First-principles data

With DD-PBE0 on HSE06 geometries, we obtain for Zn on Sn's site in rutile SnO2 in P42/mnm (charge -1, spin 1/2, about Cs symmetry, nucleus: Sn with 6 O at 2.06 to 2.07 Å, 4.8 Å from the atom with the most spin, mean of 2 alike) (remark: the isotropic part lacks core polarization) an isotropic ¹¹⁹Sn hyperfine coupling constant A_iso of 12.3 MHz and an A_dip(¹¹⁹Sn) (A∥ = A_iso + 2A_dip) of -0.78 MHz.